Sc2LaO4 (Cmcm); DFT-PBEsol; θD from the mean sound velocity 568.1 K
Ta2Re4W (C2/m); DFT-r2SCAN; θD from the mean sound velocity 377.1 K
Ga2AgS3I (Cm); DFT-r2SCAN; θD from the mean sound velocity 229.6 K
CdZrO3 (Pnma); SOGGA; θD from the mean sound velocity 473.2 K